Calculated properties

Within PBE+D3(BJ), α-BiI in C2/m (relaxed from C2/m polymorph 2) is found to have an energy per atom referenced to form 1 in space group C2/m of 0.020 meV/atom.